First-principles data

Calculations on PdTeSe [P3m1] with DFT (PBE) yield a DOS near EF (about ±0.4 eV) of 0.434 states/eV per atom. With DFT (PBE), we obtain for MoNi3 [Pmmn] a DOS near EF (about ±0.4 eV) of 0.799 states/eV per atom.